Calculated properties

With r2SCAN, we obtain for the neutral point defect V_Ge in Ge2LaNi2Zr [P-3m1] (24-atom supercell, referenced to the pure elements) a defect formation enthalpy ΔH_f of 3.18 eV. Calculations on Co5Cu2 [R-3m] with BEEF-vdW yield a magnetic moment of 1.15 μB per atom. With HSE06, we obtain for the AgCu4 (100) surface [P4/nmm] (d_slab = 10.8 Å) a vacuum work function of 4.24 eV. Calculations on the point defect Cd_Al (8-fold site) in Al6CoCu3Ni2 [Cmmm] (x_Cd = 4.17%) with PBEsol yield an electronic DOS in a window of about ±0.4 eV centered on the Fermi energy of 0.329 states/eV per atom, a spin polarization P close to the Fermi level of -1.40 %, a total spin magnetic moment of the cell of 0.567 μ_B and a largest on-site spin moment of 0.149 μ_B. Calculations on L10 IrV with PBEsol+DMFT yield a largest long-lived d-shell local moment in the paramagnetic state of 0.297 μ_B and a max. d-shell μ_inst of 1.865 μ_B. With PBEsol+D3(BJ), we obtain for AsGa6P4Sb [P3m1] a calculated occupied-unoccupied gap of 0.000 eV. With HSE06, we obtain for MgYPdAu [F-43m] a calculated VBM–CBM gap of 0.00 eV. With r2SCAN, we obtain for Zn3Al [I4/mmm] a unit cell dimension a of 3.905 Å and a lattice parameter c of 7.809 Å. With r2SCAN, we obtain for the point defect Cl_S (site 2 of 7) in S7Sn3TeTi [P3m1] (substituted fraction x = 1/21) (remark: doubtful: it includes the strain energy of another functional's geometry) an energy of substitution of -0.14 eV. As measured, InP (F-43m) has an ionisation energy of 5.7 eV (photoemission threshold). Calculations on the indium phosphide (001) surface [P42/mnm] (d_slab = 14.6 Å) with WC yield a VBM depth below vacuum of 5.06 eV. With PBEsol, we obtain for Nb3Ti3Zr [P21/m] an electronic DOS in a window of about ±0.4 eV centered on the Fermi energy of 1.497 states/eV per atom, a G_VRH of 23.83 GPa, a Young's modulus (Voigt–Reuss–Hill average) of 67.34 GPa, a Poisson's ratio from the Hill-averaged bulk and shear moduli of 0.413, a longitudinal sound speed in the polycrystalline material of 4.832 km s⁻¹ and a polycrystalline shear wave velocity of 1.859 km s⁻¹. Calculations on a 2D form of BaBi2O4 [R-3m] (1-layer slab) with r2SCAN+D3(BJ) yield a directionally averaged hole effective mass (harmonic mean) of 0.956 m₀. Calculations on the (0001) surface of Ni6Zn8Ga [R-3] (9.7 Å film) with HSE06 (remark: doubtful: it includes the strain energy of another functional's geometry) yield a surface formation energy of 1.21 J m⁻². Calculations on ZnVAlO4 [Imma] with r2SCAN yield a unit cell dimension a of 5.722 Å, a lattice parameter b of 5.822 Å and a lattice parameter c of 8.433 Å. With r2SCAN, we obtain for Hf2NiPtSi2 [R3m] a unit cell dimension a of 4.186 Å and a lattice parameter c of 20.52 Å. Calculations on Ag2Au5Zn5 [C2/m] with PBEsol yield an electronic DOS in a window of about ±0.4 eV centered on the Fermi energy of 0.285 states/eV per atom.